At the GFN1-xTB (tight binding) level, InAl2P2As (I-4m2) shows a bulk modulus K of 69 GPa.